- TiN [Fm-3m], open step along [11-2] on the N-terminated (111) surface, unreconstructed single-layer step, from vicinal (7 11 9) with terrace width 13.4 Å, most stable edge termination in PBEsol at midpoint chemical potentials, its lowest-coordinated atom being 3-fold coordinated N, deficient by 1 N per period relative to the bulk and terraces: RPBE on rescaled PBEsol geometries (remark: the same calculation in r2SCAN+rVV10 missed its lab check; a single point with large forces left, so relaxing it would change the energy; the unreconstructed terrace may be unstable against steps) step-edge formation energy per repeat (Δμ at the centre of the window between the elemental limits) -1698 meV, step formation energy β per unit length (chemical potentials halfway between the elemental limits) -323.8 meV/Å, formation energy per step period at the chemical potential of elemental titanium -3232 meV, formation energy per step period at the chemical potential of elemental nitrogen -163 meV
- Co [P63/mmc], step edge parallel to [1-210] (vicinal tilt toward (10-10)) between (10-11) terraces, one-layer step derived from non-reconstructed vicinal (30-32), 12.5 Å terraces capped by a narrowly spaced plane pair, energetically preferred edge termination at the PBEsol level, its lowest-coordination site being Co with 8 nearest neighbors: GGA-PBEsol (remark: the same calculation in r2SCAN+rVV10 missed its lab check; depends on the convention for the terraces' area, here their perpendicular projection) step energy per repeat unit along the edge 105 meV, formation energy per unit length of step edge 42.6 meV/Å